Simulation summary

Task: estimate the r2SCAN+rVV10//rev-vdW-DF2 result for the reaction cyclo[C(CC)CHCHCCHCH]* → cyclo[C(CC)CCHCCHCH]* + H* on Ru(10-11) (remark: not checked against measurements).
Answer: reaction energy (each species adsorbed separately) 0.06 eV

Q: What does optB88-vdW//rev-vdW-DF2 give for protonation of adsorbed acac by HCOOH* to form Hacac* and HCOO* on Mo(321) (Hacac: acetylacetone (enol), acac: acetylacetonate) (remark: not checked against measurements)?
A: The reaction energy (each species adsorbed separately) is -0.26 eV.